DFT results

Within r2SCAN, the (10-10) face of ScTe (scandium monotelluride) [P6_3/mmc, no. 194] (Te (out of Sc2Te) termination above 2 Sc (out of Sc2Te) and 2 Te) is found to have a direction-averaged surface stress (tensile positive) of 0.6 N/m.

Within HSE06, the (0 1 0) face of MgTe2O5 [Pbcn, no. 60] (MgO3 termination above 2 Te, from the bulk band edges) is found to have an ionization potential of 6.52 eV.

Within r2SCAN+rVV10 with HSE06 band edges, Mg on Hg's site in MgHg2Se3 [Imm2] (in the growth that favours it most) is found to have a defect formation enthalpy with the Fermi energy at midgap of -0.01 eV.

Within r2SCAN, Co diffusing interstitially in bulk 2H-tungsten disulphide (q=0, unpaired electrons: 1) (remark: this method missed its lab check) is found to have an Em in the (0 0 1) plane of 1.02 eV.